DFT results

## AlCrGeSe5 in R3m
r²SCAN+rVV10 results
remark: the magnetic order is undecided
net magnetic moment: 0.37 μB/atom

## Ti2NbAl in Fm-3m
DFT (r2SCAN) results
density: 5.35 g/cm³
energy above competing phases: 53 meV/atom
cohesive energy: 5.09 eV/atom
states at Fermi level: 0.83 per eV per atom

## Al₂ZnGeSe₆ in Fdd2
r²SCAN+rVV10 results
net magnetic moment: 0.00 μB/atom

## Ti₄SiAs₃ in P6̄m2
DFT (r2SCAN) results
volume: 17.2 Å³/atom